Calculated properties

DFT-PBE run on OsNb₂B₂ (P4/mnc, tetragonal) finished: net spin moment = 0.0 μ_B/atom
DFT-r2SCAN run on MnTiN2 (P2/c) finished: net spin moment = 0.0 μ_B/atom
r2SCAN+U run on ReNiO₄ (Cmmm, orthorhombic) finished: net spin moment = 0.0 μ_B/atom
r2SCAN+rVV10 run on HgNa₄As₂ (I2₁2₁2₁, orthorhombic) finished: net spin moment = 0.0 μ_B/atom
r2SCAN+rVV10 run on NO₃Br (P2₁2₁2₁, orthorhombic) finished: net spin moment = 0.0 μ_B/atom
r2SCAN+U run on Fe₂MnO₄ (R3m, rhombohedral) finished: net spin moment = 0.7 μ_B/atom [lab value: Fe2MnO4 (spinel, Fd-3m): saturation moment per atom 0.714 μB]
DFT-r2SCAN run on USc2Zr2Pt5 (Cmcm) finished: net spin moment = 0.0 μ_B/atom
DFT-PBE run on EuLiAs (Pnma, orthorhombic) finished: net spin moment = 2.3 μ_B/atom
DFT-r2SCAN run on AuCs₅Se₂ (P4/nmm, tetragonal) finished: net spin moment = 0.0 μ_B/atom
DFT-r2SCAN run on BeSr₂N₂ (R3̄m, rhombohedral) finished: net spin moment = 0.0 μ_B/atom
DFT-r2SCAN run on Ga₂Yb (P6₃/mmc, hexagonal) finished: net spin moment = 0.0 μ_B/atom
DFT-PBE run on Fe₄NaSb₁₂ (Im3̄, cubic) finished: net spin moment = 0.2 μ_B/atom